Relaxed structures from a DFT study of Cr on Si's site at the Frank partial of interstitial type in Si (Fd-3m)

They can include metastable forms and reference structures, such as a clean host or a free molecule. Learned potentials proposed many of the starting structures, and made any amorphous part.

The defect in the dipole's cell (CrSi623, net moment 4 μB), relaxed in r2SCAN:
624
Lattice="20.0514 -20.3168 -0.0005 20.2121 20.3168 -0.0013 0 0 15.3992" pbc="T T T"
Si 25.352 -12.405 0.014
Si 25.369 -10.065 0.045
Si 18.65 -9.761 0.018
Si 14.121 -9.158 0.008
Si 20.899 -9.013 0.033
Si 14.142 -6.767 0.043
Si 27.852 2.884 0.04
Si 25.567 6.8 0.034
Si 18.8 9.017 0.032
Si 25.581 9.192 0
Si 21.047 9.771 0.013
Si 14.331 12.392 0.019
Si 27.653 -9.545 0.083
Si 27.656 -7.17 0.089
Si 20.931 -6.662 0.066
Si 29.929 -6.636 0.07
Si 23.21 -5.976 0.08
Si 16.379 -5.896 0.063
Si 29.932 -4.274 0.115
Si 23.265 -3.598 0.11
Si 16.397 -3.516 0.109
Si 25.553 -2.894 0.131
Si 11.806 -2.81 0.118
Si 18.679 -2.738 0.114
Si 21.054 2.749 0.111
Si 23.333 3.533 0.099
Si 16.46 3.599 0.126
Si 23.337 5.915 0.054
Si 16.5 5.974 0.088
Si 9.778 6.551 0.12
Si 18.779 6.666 0.067
Si 12.044 7.129 0.105
Si 12.04 9.508 0.084
Si 14.322 10.047 0.05
Si 25.487 -0.465 0.178
Si 18.737 -0.366 0.178
Si 21.021 0.376 0.172
Si 14.172 2.888 0.156
Si 9.758 4.156 0.169
Si 27.665 0.421 0.275
Si 14.185 0.469 0.27
Si 11.92 -0.297 0.423
Si 8.29 -1.336 1.475
Si 6.001 -1.135 1.604
Si 31.212 1.325 1.637
Si 5.943 1.126 1.661
Si 33.527 1.127 1.703
Si 22.066 18.35 1.745
Si 19.721 -19.149 1.77
Si 6.383 -4.759 1.845
Si 8.503 -3.629 1.842
Si 35.745 -1.937 1.807
Si 33.602 -1.128 1.771
Cr 29.349 -0.619 1.774
Si 3.83 1.953 1.75
Si 37.784 1.977 1.76
Si 22.121 16.009 1.841
Si 19.916 19.157 1.772
Si 24.112 -16.065 1.875
Si 17.55 -15.997 1.855
Si 19.746 -15.205 1.867
Si 26.439 -13.259 1.939
Si 13.07 -13.204 1.88
Si 19.75 -12.874 1.903
Si 15.258 -12.231 1.898
Si 21.986 -12.148 1.919
Si 15.275 -9.871 1.93
Si 10.813 -9.561 1.897
Si 17.506 -9.016 1.946
Si 10.86 -7.184 1.891
Si 33.318 -4.743 1.904
Si 35.606 -4.249 1.879
Si 31.143 3.66 1.856
Si 6.358 4.734 1.898
Si 33.282 4.781 1.855
Si 28.843 7.234 1.894
Si 22.198 9.033 1.94
Si 28.889 9.61 1.894
Si 24.423 9.898 1.921
Si 17.702 12.151 1.919
Si 24.43 12.255 1.888
Si 19.935 12.883 1.898
Si 13.242 13.246 1.946
Si 26.613 13.233 1.869
Si 19.928 15.215 1.861
Si 28.74 -10.456 2.014
Si 22.014 -9.812 1.954
Si 24.289 -9.189 1.971
Si 30.995 -7.519 2.015
Si 24.325 -6.825 1.996
Si 17.531 -6.654 1.983
Si 26.604 -6.209 2.01
Si 12.985 -6.026 1.971
Si 19.796 -5.88 1.995
Si 26.713 -3.807 2.017
Si 12.976 -3.591 2.033
Si 19.838 -3.515 2.032
Si 29 -3.156 1.991
Si 22.133 -2.787 2.041
Si 15.241 -2.735 2.041
Si 24.506 2.749 2.026
Si 19.898 3.527 2.031
Si 26.761 3.623 2.016
Si 19.924 5.891 1.994
Si 26.728 6.06 1.964
Si 13.111 6.197 2.035
Si 22.185 6.671 1.975
Si 15.391 6.82 2.01
Si 8.693 7.484 2.03
Si 15.41 9.183 1.977
Si 17.685 9.815 1.954
Si 10.956 10.423 2.014
Si 22.184 -0.41 2.104
Si 24.475 0.347 2.133
Si 17.592 0.42 2.109
Si 17.609 2.796 2.053
Si 10.793 3.15 2.129
Si 13.075 3.792 2.072
Si 15.32 -0.342 2.167
Si 10.876 0.714 2.425
Si 8.82 -0.067 3.338
Si 5.019 -1.923 3.551
Si 7.143 1.595 3.581
Si 34.614 1.943 3.591
Si 20.738 -18.344 3.697
Si 32.363 -1.576 3.691
Si 2.861 -1.158 3.659
Si 36.81 -1.142 3.696
Si 30.694 0.223 3.681
Si 2.826 1.155 3.675
Si 36.774 1.172 3.671
Si 18.9 18.353 3.699
Si 20.823 -16.003 3.786
Si 23.041 -15.267 3.803
Si 16.455 -15.226 3.783
Si 23.075 -12.954 3.841
Si 16.429 -12.902 3.818
Si 18.644 -12.096 3.831
Si 11.962 -10.213 3.824
Si 9.71 -6.531 3.806
Si 5.176 -4.211 3.76
Si 9.729 -4.142 3.79
Si 32.227 -3.892 3.832
Si 7.441 3.878 3.82
Si 29.985 4.229 3.818
Si 34.493 4.237 3.771
Si 29.996 6.605 3.818
Si 32.132 7.744 3.812
Si 25.583 9.192 3.849
Si 27.742 10.264 3.82
Si 21.049 12.112 3.826
Si 27.785 12.627 3.798
Si 23.26 12.925 3.809
Si 16.609 12.954 3.84
Si 23.22 15.247 3.771
Si 16.633 15.268 3.802
Si 18.847 16.01 3.782
Si 25.355 -12.4 3.864
Si 25.373 -10.057 3.895
Si 18.657 -9.753 3.867
Si 27.657 -9.533 3.934
Si 14.125 -9.154 3.858
Si 20.909 -9.004 3.882
Si 27.656 -7.152 3.938
Si 14.144 -6.764 3.892
Si 20.947 -6.65 3.914
Si 23.232 -5.962 3.924
Si 16.382 -5.894 3.911
Si 29.917 -4.186 3.942
Si 23.308 -3.58 3.949
Si 25.624 -2.897 3.945
Si 23.341 3.531 3.94
Si 23.34 5.913 3.901
Si 16.5 5.975 3.937
Si 18.779 6.666 3.916
Si 25.569 6.801 3.883
Si 18.8 9.018 3.881
Si 12.038 9.51 3.937
Si 21.047 9.771 3.862
Si 14.321 10.047 3.901
Si 14.332 12.391 3.868
Si 29.917 -6.577 3.954
Si 16.4 -3.515 3.957
Si 11.806 -2.81 3.968
Si 18.683 -2.737 3.96
Si 25.799 -0.48 3.985
Si 18.744 -0.366 4.022
Si 21.03 0.376 4.011
Si 21.061 2.749 3.956
Si 14.172 2.889 4.005
Si 27.961 2.885 3.968
Si 16.461 3.599 3.975
Si 9.756 4.156 4.02
Si 9.777 6.552 3.971
Si 12.042 7.13 3.956
Si 14.184 0.469 4.119
Si 28.209 0.391 4.183
Si 11.919 -0.297 4.273
Si 8.287 -1.335 5.326
Si 5.998 -1.134 5.454
Si 5.938 1.126 5.511
Si 33.734 1.148 5.535
Si 31.477 1.462 5.519
Si 19.721 -19.146 5.618
Si 35.801 -1.952 5.611
Si 33.683 -1.116 5.559
Si 3.825 1.954 5.601
Si 37.785 1.981 5.609
Si 22.065 18.353 5.594
Si 19.915 19.159 5.618
Si 24.111 -16.065 5.725
Si 17.55 -15.993 5.703
Si 19.747 -15.203 5.715
Si 13.094 -13.175 5.736
Si 10.813 -9.56 5.749
Si 10.86 -7.183 5.742
Si 6.382 -4.759 5.694
Si 35.617 -4.255 5.727
Si 8.503 -3.629 5.692
Si 31.205 3.747 5.736
Si 6.357 4.735 5.748
Si 33.33 4.822 5.718
Si 28.888 9.615 5.748
Si 24.43 12.255 5.737
Si 19.935 12.883 5.747
Si 26.613 13.233 5.719
Si 19.928 15.215 5.709
Si 22.121 16.012 5.689
Si 26.44 -13.257 5.788
Si 19.753 -12.871 5.753
Si 15.276 -12.213 5.75
Si 21.989 -12.145 5.768
Si 15.285 -9.859 5.78
Si 22.017 -9.808 5.804
Si 24.293 -9.182 5.822
Si 17.514 -9.008 5.796
Si 17.537 -6.646 5.831
Si 12.986 -6.026 5.821
Si 19.804 -5.873 5.841
Si 33.323 -4.738 5.756
Si 19.925 5.891 5.841
Si 26.727 6.071 5.814
Si 22.186 6.67 5.822
Si 28.842 7.24 5.752
Si 22.198 9.033 5.788
Si 15.41 9.183 5.826
Si 17.684 9.815 5.803
Si 24.424 9.898 5.771
Si 17.702 12.152 5.767
Si 13.246 13.251 5.792
Si 28.74 -10.45 5.864
Si 30.998 -7.509 5.864
Si 24.324 -6.817 5.85
Si 26.606 -6.204 5.868
Si 26.66 -3.793 5.895
Si 12.977 -3.591 5.881
Si 19.851 -3.509 5.874
Si 28.936 -3.146 5.929
Si 22.152 -2.782 5.875
Si 15.241 -2.736 5.889
Si 22.243 -0.407 5.901
Si 24.567 0.347 5.905
Si 24.514 2.75 5.862
Si 17.61 2.795 5.899
Si 19.9 3.527 5.875
Si 26.753 3.638 5.869
Si 13.073 3.791 5.921
Si 13.11 6.197 5.884
Si 15.39 6.819 5.859
Si 8.693 7.488 5.88
Si 10.956 10.43 5.864
Si 15.321 -0.342 6.013
Si 17.593 0.419 5.951
Si 10.792 3.149 5.979
Si 28.875 -0.691 6.287
Si 10.873 0.713 6.275
Si 8.816 -0.066 7.188
Si 30.88 0.09 7.292
Si 5.017 -1.921 7.402
Si 7.137 1.595 7.432
Si 32.542 -1.581 7.508
Si 2.859 -1.157 7.51
Si 36.807 -1.146 7.54
Si 2.82 1.155 7.527
Si 36.814 1.169 7.544
Si 34.671 1.95 7.482
Si 18.898 18.353 7.545
Si 20.73 -18.344 7.553
Si 20.821 -16.002 7.637
Si 16.47 -15.22 7.639
Si 5.175 -4.209 7.609
Si 9.728 -4.142 7.64
Si 34.516 4.243 7.635
Si 27.784 12.629 7.65
Si 23.219 15.249 7.619
Si 18.852 16.01 7.632
Si 23.04 -15.266 7.652
Si 23.076 -12.952 7.691
Si 16.435 -12.899 7.672
Si 25.356 -12.397 7.714
Si 18.648 -12.095 7.683
Si 11.96 -10.217 7.676
Si 25.376 -10.053 7.745
Si 18.657 -9.754 7.718
Si 14.124 -9.156 7.708
Si 20.906 -9.007 7.732
Si 14.145 -6.764 7.742
Si 9.71 -6.531 7.657
Si 32.25 -3.875 7.679
Si 7.441 3.878 7.67
Si 29.962 4.205 7.673
Si 23.34 5.91 7.747
Si 29.986 6.59 7.673
Si 25.566 6.803 7.734
Si 32.127 7.737 7.663
Si 18.8 9.018 7.729
Si 25.581 9.195 7.7
Si 21.046 9.772 7.709
Si 14.322 10.048 7.749
Si 27.74 10.266 7.673
Si 21.048 12.113 7.674
Si 14.333 12.392 7.716
Si 23.258 12.929 7.656
Si 16.611 12.954 7.691
Si 16.638 15.268 7.655
Si 27.661 -9.528 7.785
Si 27.66 -7.145 7.793
Si 20.936 -6.656 7.765
Si 29.923 -6.564 7.801
Si 23.216 -5.969 7.778
Si 16.383 -5.894 7.759
Si 29.94 -4.164 7.836
Si 23.269 -3.592 7.809
Si 16.402 -3.514 7.804
Si 25.557 -2.886 7.826
Si 11.806 -2.811 7.817
Si 18.687 -2.736 7.802
Si 21.056 0.375 7.827
Si 21.061 2.748 7.799
Si 27.906 2.846 7.809
Si 23.339 3.525 7.782
Si 16.46 3.598 7.82
Si 16.5 5.973 7.784
Si 9.777 6.552 7.82
Si 18.778 6.666 7.762
Si 12.043 7.13 7.806
Si 12.039 9.512 7.785
Si 25.56 -0.461 7.931
Si 18.76 -0.366 7.852
Si 14.172 2.886 7.852
Si 9.756 4.156 7.869
Si 14.183 0.467 7.964
Si 11.918 -0.298 8.121
Si 27.807 0.319 8.111
Si 8.283 -1.335 9.176
Si 5.993 -1.134 9.307
Si 31.382 1.362 9.269
Si 33.734 -1.108 9.434
Si 5.934 1.126 9.363
Si 33.666 1.153 9.372
Si 22.061 18.351 9.445
Si 19.727 -19.148 9.484
Si 6.381 -4.756 9.544
Si 8.502 -3.628 9.542
Si 35.837 -1.949 9.481
Si 3.819 1.952 9.455
Si 37.793 1.979 9.486
Si 22.123 16.01 9.541
Si 19.91 19.158 9.471
Si 24.109 -16.066 9.575
Si 17.556 -15.995 9.559
Si 19.751 -15.205 9.569
Si 26.439 -13.257 9.638
Si 13.084 -13.197 9.584
Si 19.753 -12.873 9.605
Si 15.267 -12.225 9.6
Si 21.988 -12.147 9.62
Si 15.278 -9.868 9.63
Si 10.812 -9.562 9.599
Si 17.508 -9.015 9.646
Si 10.861 -7.184 9.591
Si 33.327 -4.74 9.604
Si 35.62 -4.251 9.579
Si 31.19 3.668 9.565
Si 6.356 4.735 9.597
Si 33.308 4.793 9.565
Si 28.837 7.234 9.604
Si 22.195 9.034 9.636
Si 28.887 9.611 9.599
Si 24.418 9.906 9.616
Si 17.704 12.15 9.617
Si 24.426 12.261 9.585
Si 19.936 12.883 9.597
Si 13.251 13.25 9.641
Si 26.61 13.237 9.569
Si 19.931 15.215 9.56
Si 28.741 -10.451 9.713
Si 22.013 -9.811 9.654
Si 24.289 -9.187 9.672
Si 31.001 -7.504 9.714
Si 24.314 -6.823 9.701
Si 17.528 -6.654 9.681
Si 26.595 -6.209 9.72
Si 12.986 -6.027 9.67
Si 19.792 -5.881 9.693
Si 26.633 -3.8 9.747
Si 12.978 -3.591 9.73
Si 19.829 -3.518 9.728
Si 22.117 -2.789 9.735
Si 15.243 -2.736 9.736
Si 17.607 2.794 9.745
Si 24.477 2.752 9.724
Si 19.895 3.526 9.72
Si 26.732 3.624 9.717
Si 19.921 5.891 9.688
Si 26.719 6.064 9.663
Si 13.113 6.192 9.73
Si 22.181 6.67 9.667
Si 15.392 6.817 9.707
Si 8.694 7.487 9.73
Si 15.413 9.18 9.674
Si 17.686 9.813 9.653
Si 10.957 10.432 9.711
Si 28.909 -3.16 9.798
Si 22.143 -0.411 9.786
Si 17.597 0.418 9.787
Si 24.404 0.353 9.819
Si 10.794 3.148 9.828
Si 13.076 3.788 9.769
Si 15.324 -0.342 9.855
Si 28.826 -0.718 10.093
Si 10.878 0.712 10.123
Si 8.82 -0.067 11.036
Si 30.832 0.07 11.117
Si 5.009 -1.921 11.255
Si 32.513 -1.591 11.339
Si 7.143 1.594 11.278
Si 34.601 1.934 11.336
Si 20.73 -18.347 11.417
Si 2.848 -1.159 11.366
Si 36.821 -1.144 11.409
Si 2.819 1.153 11.385
Si 36.764 1.169 11.398
Si 18.908 18.354 11.409
Si 20.822 -16.005 11.49
Si 23.04 -15.268 11.504
Si 16.458 -15.23 11.489
Si 23.074 -12.955 11.542
Si 16.428 -12.907 11.522
Si 18.641 -12.101 11.533
Si 11.959 -10.224 11.525
Si 9.71 -6.529 11.505
Si 5.175 -4.209 11.461
Si 9.73 -4.141 11.489
Si 32.243 -3.885 11.525
Si 7.441 3.877 11.518
Si 29.962 4.174 11.505
Si 34.501 4.231 11.485
Si 29.99 6.568 11.515
Si 32.124 7.729 11.509
Si 25.575 9.204 11.542
Si 27.738 10.269 11.52
Si 21.048 12.112 11.526
Si 27.784 12.631 11.498
Si 23.258 12.927 11.51
Si 16.614 12.952 11.54
Si 23.219 15.248 11.472
Si 16.641 15.267 11.504
Si 18.853 16.01 11.482
Si 25.355 -12.4 11.564
Si 25.372 -10.058 11.595
Si 18.651 -9.76 11.568
Si 27.658 -9.533 11.634
Si 14.121 -9.16 11.558
Si 20.9 -9.013 11.582
Si 27.655 -7.152 11.642
Si 14.141 -6.768 11.592
Si 20.928 -6.662 11.615
Si 23.207 -5.977 11.629
Si 16.377 -5.898 11.611
Si 27.89 2.834 11.65
Si 23.311 3.539 11.635
Si 23.327 5.92 11.597
Si 16.501 5.973 11.636
Si 18.78 6.665 11.614
Si 25.552 6.818 11.571
Si 12.045 7.123 11.65
Si 18.8 9.017 11.581
Si 12.043 9.5 11.626
Si 21.047 9.77 11.561
Si 14.325 10.043 11.596
Si 14.339 12.386 11.563
Si 29.919 -6.575 11.651
Si 29.93 -4.175 11.693
Si 23.251 -3.6 11.659
Si 16.394 -3.518 11.657
Si 25.535 -2.896 11.679
Si 11.808 -2.81 11.666
Si 18.674 -2.74 11.658
Si 18.716 -0.368 11.714
Si 20.985 0.378 11.698
Si 21.039 2.751 11.651
Si 14.175 2.887 11.703
Si 16.463 3.597 11.672
Si 9.757 4.154 11.718
Si 9.778 6.549 11.669
Si 25.516 -0.47 11.773
Si 14.192 0.468 11.814
Si 27.769 0.299 11.917
Si 11.925 -0.298 11.969
Si 8.287 -1.336 13.023
Si 5.998 -1.134 13.153
Si 5.944 1.126 13.212
Si 33.589 1.14 13.237
Si 31.286 1.325 13.151
Si 19.7 -19.149 13.337
Si 35.808 -1.948 13.331
Si 33.694 -1.121 13.279
Si 3.832 1.952 13.302
Si 37.756 1.973 13.34
Si 22.054 18.352 13.306
Si 19.9 19.157 13.34
Si 24.111 -16.066 13.425
Si 17.546 -16 13.41
Si 19.743 -15.209 13.419
Si 13.077 -13.205 13.432
Si 15.26 -12.23 13.449
Si 10.811 -9.563 13.446
Si 10.86 -7.185 13.44
Si 6.382 -4.758 13.394
Si 33.332 -4.753 13.444
Si 35.619 -4.254 13.425
Si 8.504 -3.629 13.391
Si 31.174 3.648 13.414
Si 6.357 4.733 13.447
Si 33.294 4.783 13.413
Si 28.837 7.232 13.439
Si 28.887 9.609 13.442
Si 24.429 12.255 13.438
Si 19.935 12.883 13.449
Si 26.611 13.235 13.419
Si 19.928 15.216 13.413
Si 22.12 16.011 13.393
Si 26.439 -13.261 13.487
Si 19.747 -12.878 13.454
Si 21.983 -12.152 13.469
Si 15.275 -9.872 13.48
Si 22.008 -9.817 13.504
Si 24.283 -9.194 13.522
Si 17.504 -9.018 13.496
Si 31.009 -7.542 13.544
Si 17.526 -6.656 13.532
Si 12.985 -6.027 13.52
Si 19.788 -5.884 13.544
Si 26.699 3.665 13.529
Si 19.922 5.891 13.544
Si 26.707 6.086 13.492
Si 22.183 6.671 13.525
Si 22.196 9.034 13.49
Si 15.411 9.182 13.526
Si 17.685 9.815 13.504
Si 24.422 9.898 13.471
Si 10.961 10.407 13.549
Si 17.702 12.151 13.47
Si 13.253 13.238 13.484
Si 28.741 -10.458 13.561
Si 24.307 -6.832 13.55
Si 26.587 -6.224 13.57
Si 26.618 -3.818 13.593
Si 12.976 -3.592 13.582
Si 19.825 -3.52 13.58
Si 22.113 -2.791 13.59
Si 15.24 -2.737 13.591
Si 22.115 -0.413 13.627
Si 24.364 0.357 13.65
Si 17.607 2.795 13.602
Si 24.461 2.757 13.562
Si 19.895 3.527 13.581
Si 13.076 3.79 13.62
Si 13.112 6.196 13.582
Si 15.392 6.818 13.559
Si 8.693 7.482 13.578
Si 28.893 -3.193 13.654
Si 15.319 -0.342 13.716
Si 17.59 0.419 13.658
Si 10.794 3.149 13.678
Si 28.736 -0.745 13.923
Si 10.88 0.712 13.972
Si 8.823 -0.069 14.885
Si 30.756 -0.039 15.001
Si 5.021 -1.923 15.102
Si 7.147 1.594 15.13
Si 32.495 -1.635 15.197
Si 2.864 -1.158 15.212
Si 2.827 1.154 15.226
Si 34.547 1.921 15.197
Si 20.739 -18.346 15.251
Si 20.822 -16.005 15.338
Si 16.45 -15.234 15.337
Si 5.176 -4.21 15.31
Si 9.729 -4.142 15.339
Si 36.769 -1.148 15.275
Si 36.723 1.166 15.254
Si 29.941 4.19 15.337
Si 34.49 4.223 15.332
Si 27.785 12.627 15.347
Si 23.22 15.247 15.321
Si 18.847 16.011 15.335
Si 18.87 18.356 15.269
Si 23.039 -15.269 15.353
Si 23.072 -12.957 15.391
Si 16.422 -12.91 15.37
Si 18.637 -12.103 15.382
Si 11.958 -10.22 15.372
Si 9.71 -6.531 15.355
Si 32.232 -3.928 15.361
Si 7.443 3.878 15.369
Si 29.986 6.579 15.357
Si 32.12 7.734 15.355
Si 27.741 10.263 15.368
Si 21.048 12.113 15.376
Si 23.26 12.926 15.359
Si 16.608 12.956 15.393
Si 16.633 15.272 15.357
